Calculated properties

formula; case; method; remark; core-level Al 2p3/2 binding energy (from the vacuum level of the adsorbate-free surface, calibrated to one measured line) [eV]
a-Al2O3 functionalized with OH at 7.2 groups/nm²; "surface Al atom (bonded to 5 O, and to O of the adsorbate; 1.8 Å below the adsorbate-free surface's top heavy atom) beside intact adsorbed Ti(OMe)4, 0.90 nm⁻² coverage"; r2SCAN ΔSCF on r2SCAN+rVV10 geometries; "its lab check passed, but had no case like this; one small patch, and a learned potential made the glass; the surface is metastable, as it has a lower form; its calibration, in a metal, may not carry over"; 79.97